| Compound | System | Method | Remark | Energy to remove a neutral SiH fragment to infinity without any relaxation [eV] |
|---|---|---|---|---|
| initially bare Si(100), with buckled dimers (p(2×2)), then modified (added H: 3.4 per nm²) | recoil ejection of SiH from the surface, kick along the outward normal to the group SiH as a whole, which has 3 Si-Si bonds to the surface and whose Si lies 1.39 Å below the highest atom, 1.18 nm² cell at 0 K | HSE06 on r2SCAN geometries | the same calculation in r2SCAN missed its lab check on differences between elements' cohesive energies | 7.05 |